Simulation summary

Q: What does HSE06+SOC give for MgSe/ZnTe0.75S0.25 on a (001) ZnTe0.75S0.25 substrate?
A: The conduction-band edge of the second layer above that of the first layer is -0.0713 eV, the valence-band edge of the first layer above that of the second layer is -1.63 eV, the theoretical Eg(first layer) is 3.52 eV and the theoretical Eg(second layer) is 1.82 eV.

Q: What does r2SCAN give for Sc2Ge (Cmcm) (no spin)?
A: The enthalpy of formation is -0.73 eV/atom.

Task: estimate the r²SCAN+rVV10 with HSE06 band edges result for AlP(110) (F-43m) covered by LaH2(110) (Fm-3m) (remark: this method failed a lab check: a barrier's change between two metals on one substrate).
Answer: n-type SBH 0.0984 eV and p-type SBH 2.17 eV

Task: estimate the r²SCAN+rVV10 result for La4Ti3O12(10-14) (R-3) deposited on C(100) (Fd-3m).
Answer: shortest nearest-neighbor distance across the interface 1.25 Å

Q: What does r²SCAN+rVV10 give for CoAl(110) on polar orthorhombic hafnia-type ZrO2(110)?
A: The equilibrium interface separation deq is 1.75 Å.

Task: estimate the r²SCAN+rVV10 result for Cu(111) (Fm-3m) deposited on Te3SeO8(001) (P-1) (remark: this method failed a lab check: work of separation).
Answer: work of separation per unit area 0.389 J/m^2

Q: What does r²SCAN+rVV10 give for AlAsO4 (P3121)?
A: The enthalpy of formation is -2.21 eV/atom.
Measurements on AlAsO4 (P3121) find a formation enthalpy of -2.4721 eV/atom (298.15 K).

Q: What does r²SCAN+rVV10 with HSE06 band edges give for R-3c LaAlO3(11-20) on Fm-3m BaF2(110)?
A: The valence-band edge of the film above that of the substrate is 3.44 eV and the conduction-band edge of the film above that of the substrate is -0.155 eV.

Task: estimate the r²SCAN+rVV10 with HSE06 band edges result for Fm-3m Al(111) on I4/mmm Li2CN2(101) (remark: this method failed a lab check: a barrier's change between two metals on one substrate).
Answer: n-type SBH 1.67 eV and p-type SBH 3.25 eV

Q: What does r²SCAN+rVV10 with HSE06 band edges give for MgO(100) (Fm-3m) covered by Pt2B(0001) (P63/mmc), lattice match 2 (remark: this method failed a lab check: a barrier's change between two metals on one substrate)?
A: The n-type SBH is 4.09 eV and the p-type SBH is 2.60 eV.

Q: What does r²SCAN+rVV10 with HSE06 band edges give for Ta(110) on ZrO2-terminated BaZrO3(001)?
A: The n-type SBH is 0.832 eV.

Q: What does r²SCAN+rVV10 give for GeTe(111) (Fm-3m) deposited on CaTiSiO5(100) (P21/c)?
A: The work of separation per unit area is 0.505 J/m^2, the shortest nearest-neighbor distance across the interface is 1.95 Å and the interfacial dipole energy is 0.419 eV.

Task: estimate the r²SCAN+rVV10 with HSE06 band edges result for P-6m2 LiPd(0001) on P3121 GaPO4(10-12) (remark: this method failed a lab check: a barrier's change between two metals on one substrate).
Answer: n-type SBH 1.03 eV and p-type SBH 5.68 eV

Q: What does r²SCAN+rVV10 with HSE06 band edges give for P-4m2 InGaP2(112) [zincblende (110)] on Pm-3m CsCl(110), fit 2?
A: The valence-band edge of the film above that of the substrate is 3.07 eV and the conduction-band edge of the film above that of the substrate is -1.74 eV.

Task: estimate the r²SCAN+rVV10 with HSE06 band edges result for F-43m BeTe(110) on R3m GeTe(11-20).
Answer: valence-band edge of the film above that of the substrate -0.548 eV and conduction-band edge of the film above that of the substrate 1.13 eV

Q: What does r²SCAN+rVV10 give for P63/mmc BaAgSb(10-10) on Fm-3m SrS(100)?
A: The work of separation per unit area is 0.502 J/m^2, the shortest nearest-neighbor distance across the interface is 2.52 Å and the interfacial dipole energy is 0.611 eV.

Task: estimate the r²SCAN+rVV10 result for Fm-3m Ag(100) on P21/c LaVO4(010), fit 3 (remark: this method failed a lab check: work of separation).
Answer: work of separation per unit area 0.540 J/m^2

Q: What does r²SCAN+rVV10 give for RuO2(100) (P42/mnm) deposited on SrN2O6(110) (Pa-3)?
A: The shortest nearest-neighbor distance across the interface is 2.13 Å and the interfacial dipole energy is 0.571 eV.

Q: What does r²SCAN+rVV10 with HSE06 band edges give for Pm-3m SrHg(100) on R-3m MgAl2Se4(0001), fit 2 (remark: this method failed a lab check: a barrier's change between two metals on one substrate)?
A: The n-type SBH is -0.226 eV and the p-type SBH is 2.18 eV.

Task: estimate the r²SCAN+rVV10 result for Cu2CdGeSe4(103) (I-42m) deposited on Rb2Te(111) (Fm-3m), lattice match 2.
Answer: work of separation per unit area 0.460 J/m^2, shortest nearest-neighbor distance across the interface 2.49 Å and interfacial dipole energy 2.11 eV

Task: estimate the r²SCAN+rVV10 with HSE06 band edges result for GdAlO3(110) (Pnma) deposited on Al2O3(01-12) (R-3c) (remark: 4f levels left out).
Answer: valence-band edge of the film above that of the substrate -0.285 eV and conduction-band edge of the film above that of the substrate -1.64 eV

Task: estimate the HSE06+SOC result for Ga0.9375In0.0625Sb/In0.0625Al0.1875Ga0.75Sb on a (001) InAs substrate.
Answer: conduction-band edge of the second layer above that of the first layer 0.179 eV, valence-band edge of the first layer above that of the second layer 0.0780 eV, theoretical Eg(first layer) 0.516 eV and theoretical Eg(second layer) 0.774 eV

Task: estimate the r²SCAN+rVV10 result for P-6m2 InSe(0001) on R-3m NaInSe2(01-12).
Answer: work of separation per unit area 0.192 J/m^2, shortest nearest-neighbor distance across the interface 3.54 Å and interfacial dipole energy -0.0185 eV

Q: What does r²SCAN+rVV10 with HSE06 band edges give for KLaO2(0001) (R-3m) covered by Ag(111) (Fm-3m) (remark: this method failed a lab check: a barrier's change between two metals on one substrate)?
A: The n-type SBH is 4.43 eV and the p-type SBH is 0.702 eV.